Task: estimate the r2SCAN meta-GGA result for TlGaSiF6 (space group #156).
Answer: ab-plane effective electron mass 2.4 m₀ and m_e* along c 1.3 m₀

Q: What does r2SCAN meta-GGA give for La6AuIn5 (space group Immm)?
A: The lanthanum 5d occupation number per atom is 2.1, the occupied La 5d band center relative to the Fermi level is -1.85 eV, the lanthanum 4f occupation number per atom is 0.1, the occupied La 4f band center relative to the Fermi level is -1.15 eV, the gold 5d occupation number per atom is 9.6 and the occupied Au 5d band center relative to the Fermi level is -4.52 eV.

Task: estimate the r2SCAN+U+rVV10 result for CsTl2WBr8 (space group #10).
Answer: density of states at the Fermi level 0.10 per eV per atom

Task: estimate the r2SCAN meta-GGA result for YAuSnS3 (space group Pnma).
Answer: yttrium 4d occupation number per atom 1.7, gold 5d occupation number per atom 9.5, centroid of the occupied Au 5d PDOS (E_VBM = 0) -4.16 eV, tin 5s occupation number per atom 1.8, centroid of the occupied Sn 5s PDOS (E_VBM = 0) -5.91 eV and tin 5p occupation number per atom 1.8

Task: estimate the r2SCAN meta-GGA result for YMgPdZn (space group #216).
Answer: yttrium 4d occupation number per atom 2.6, occupied Y 4d band center relative to the Fermi level -2.00 eV, palladium 4d occupation number per atom 9.4, occupied Pd 4d band center relative to the Fermi level -3.07 eV, zinc 3d occupation number per atom 10 and occupied Zn 3d band center relative to the Fermi level -7.38 eV

Q: What does r2SCAN+rVV10 give for LiTlThSe3 (space group Cmcm)?
A: The thallium 6s occupation number per atom is 1.9, the centroid of the occupied Tl 6s PDOS (E_VBM = 0) is -4.06 eV, the thallium 6p occupation number per atom is 0.9, the thorium 6d occupation number per atom is 2.3, the thorium 5f occupation number per atom is 0.6 and the centroid of the occupied Th 5f PDOS (E_VBM = 0) is -1.06 eV.

Q: What does r2SCAN meta-GGA give for YMg6Ag6 (space group #71)?
A: The reflectance at a wavelength of 450 nm is 61 %, the reflectance at a wavelength of 550 nm is 72 %, the reflectance at a wavelength of 633 nm is 81 % and the reflectance at a wavelength of 650 nm is 82 %.

Task: estimate the r2SCAN meta-GGA result for BaNiZn2Ga (space group #123).
Answer: CIE 1976 lightness 80, CIE a* -2, b* -2 and C*_ab 3